{"compound": "silicon (100) surface in the 2×1 reconstruction with one hydrogen atom at each end of every dimer", "system": "etch step I2(g) → I (held as an anion, near the surface but with no covalent bond to it) + I (on a further Si), with the surface's Si-Si parted, and Si-H formed (the first reaction of I2 near the Si-Si back bond of (*Si)SiI3; once the site has reacted with 2 HI), 1.18 nm² cell", "method": "r2SCAN+rVV10", "remark": "the saddle covers only part of the step", "scissile I–I bond length in the transition-state geometry [Å]": 2.99, "lower limit for the imaginary reaction-coordinate frequency of the activated complex [cm-1]": 387}